{"formula": "Sr2PdAg3Zn4", "sg": "P-4m2", "xc": "r2SCAN meta-GGA", "electronic density of states near the Fermi level (within about 0.4 eV) [states/eV per atom]": 0.450}
{"formula": "Mn1 Ni2 Zn1", "sg": "#225", "case": "Va_{Zn} (q = 0), 32-atom cell", "xc": "r2SCAN meta-GGA", "electronic density of states near the Fermi level (within about 0.4 eV) [states/eV per atom]": 0.321, "spin polarisation near the Fermi level [%]": 8.44, "net μ_spin per cell [μ_B]": 38.72, "largest on-site spin moment [μ_B]": 3.767}
{"formula": "Nb1 W1", "sg": "#227", "xc": "HLE17", "electronic density of states near the Fermi level (within about 0.2 eV) [states/eV per atom]": 0.616, "mean magnitude of the group velocity on the Fermi surface [10⁵ m/s]": 7.970}
{"formula": "Al1 Co4 Mn2 Si1", "sg": "#12", "xc": "r2SCAN meta-GGA", "net spin moment [μB/atom]": 1.13}
{"formula": "Cd6 S5 Se1", "sg": "#146", "case": "Ga_{Cd} (site 1 of 4), 1 in 12", "xc": "MACE-MPA-0 (machine-learned potential)", "substitutional energy [eV]": 0.32}
{"formula": "N3 W1 Y1(010)", "sg": "#12", "case": "7.1 Å film", "xc": "HSE12s", "theoretical bandgap [eV]": 1.89}
{"formula": "In1 La1 Zn2", "sg": "#51", "xc": "BEEF-vdW", "electronic density of states near the Fermi level (within about 0.4 eV) [states/eV per atom]": 0.536}
{"formula": "LaScP", "sg": "I4/mmm", "case": "(100) surface, 6.3 Å film", "xc": "r2SCAN+SOC", "remark": "doubtful: it includes the strain energy of another functional's geometry", "surface energy γ [J/m²]": 1.05}
{"formula": "CoNiB", "sg": "Fdd2", "xc": "DFT (PBEsol)", "remark": "without LO-TO splitting", "ω_max(Γ) [cm⁻¹]": 724}
{"formula": "Br1 I5 Ti1 Zr1", "sg": "#8", "xc": "rev-vdW-DF2", "remark": "doubtful: the k-mesh, or the interpolation on it, may be too coarse", "net spin moment [μB/atom]": 0.10}
{"formula": "As1 Au1 Zr4", "sg": "#124", "case": "Sc_{Zr}, 1 in 16", "xc": "r2SCAN meta-GGA", "substitutional energy [eV]": 0.03}
{"formula": "ZnMnSiO5", "sg": "P-1", "xc": "r2SCAN+rVV10", "remark": "not the ground state", "largest on-site spin moment [μ_B]": 2.641}
{"formula": "Ac1 Cs1 S2(112̄0)", "sg": "#166", "case": "11.1 Å film", "xc": "r2SCAN+rVV10", "electron affinity (EA) [eV]": 1.59}
{"formula": "CaYPd6", "sg": "P-6m2", "xc": "rev-vdW-DF2", "electronic density of states near the Fermi level (within about 0.4 eV) [states/eV per atom]": 0.756}
{"formula": "Ce1 Li2 N2", "sg": "#164", "xc": "LAK", "theoretical bandgap [eV]": 1.51}
{"formula": "Ge1 Ta1 V1", "sg": "#129", "case": "Ge_{V} (q = 0), 24-atom cell", "xc": "r2SCAN meta-GGA", "average nearest-neighbor outward relaxation at the defect site [Å]": -0.022, "largest displacement magnitude among host-lattice atoms [Å]": 0.132}
{"formula": "Li1 Nb2 O12 Sr4 Ta1", "sg": "#139", "xc": "r2SCAN meta-GGA", "ΔHf [eV/atom]": -3.17}
{"formula": "Mo4 V1", "sg": "#12", "xc": "HSE06 hybrid DFT", "electronic density of states near the Fermi level (within about 0.2 eV) [states/eV per atom]": 0.410}
{"formula": "Al6 C5 N1 Ti12", "sg": "#162", "xc": "DFT-LDA", "remark": "doubtful: it includes the strain energy of another functional's geometry", "mixing energy relative to Ti₂AlN and Ti₂AlC in the P63/mmc structure [meV per atom]": -5.540}
{"formula": "Co4 Ge1 Ni2 Ru2 Si3", "sg": "#6", "xc": "PET-OMat-S (machine-learned potential)", "volume [Å³ per atom]": 11.7}
{"formula": "Nb3Te4", "sg": "P63/m", "case": "Bi substituting for Nb, 1 in 12", "xc": "rev-vdW-DF2", "remark": "doubtful: it includes the strain energy of another functional's geometry", "substitutional energy [eV]": 2.34}
{"formula": "N4 Si1 Sn1 Zn2(110)", "sg": "#31", "case": "8.4 Å film", "xc": "TASK", "ionisation energy [eV]": 4.59}
{"formula": "Cd1 O8 Zn7", "sg": "#156", "case": "Va_{Zn} (q = 0) (site 3 of 7), 48-atom cell, from the pure elements", "xc": "r2SCAN meta-GGA", "E_f [eV]": 6.31}
{"formula": "Au2 Cu3", "case": "(001) slab, about 15 Å thick, with Li for the outermost Au", "xc": "HSEsol+SOC", "theoretical bandgap [eV]": 0.00}